formula; space group; method; bulk modulus (K) [GPa]; modulus of elasticity in shear [GPa]; modulus of elasticity [GPa]; measured
titanium aluminide (TiAl); C2/m; r²SCAN; 116; 72; 178; "TiAl (P4/mmm): shear modulus = 58.5 GPa (single crystal, relaxed, resolved on {111}<11-2> slip system, from measured elastic constants), Young's modulus = 175 GPa (alloy with 0.5% Cr); TiAl (γ, P4/mmm): bulk modulus = 110 GPa (298 K)"
Si3O3(PO4)2; P-1; r2SCAN+rVV10; 54; 49; 113; -